First-principles data

When the (103) face of La₃GeC in Pnma, no. 62 is calculated with r2SCAN meta-GGA, the surface energy is 0.83 J/m2.
When the (113) face of hafnium osmium tin silicide Hf₂Os₄SnSi in P4/mmm, no. 123 is calculated with r2SCAN meta-GGA, the surface energy is 2.44 J/m2.
We ran r2SCAN meta-GGA on the (210) face of magnesium manganese gallium nitride MgMnGa₂N₄ in Pmn2₁, no. 31 and found that its surface energy is 1.39 J/m2.
When the (105) surface of Ca5Au2Sb in I4/mcm is calculated with r2SCAN meta-GGA, the surface energy is 0.66 J/m2.
We ran r2SCAN meta-GGA on the (001) face of tetragonal Tb₂Ge₂O₇ and found that its surface energy is 1.17 J/m2.
When the (11-20) surface of Ca3Ir2 in R-3 is calculated with r2SCAN meta-GGA, the surface energy is 0.73 J/m2.
When the (001) face of rubidium chromium selenide Rb₂CrSe₃ in C2/m, no. 12 is calculated with r2SCAN+rVV10, the surface energy is 0.26 J/m2.
When the (0001) face of Ti₁₉C₁₆O₄ in P-3m1, no. 164 is calculated with r2SCAN meta-GGA, the surface energy is 0.04 J/m2.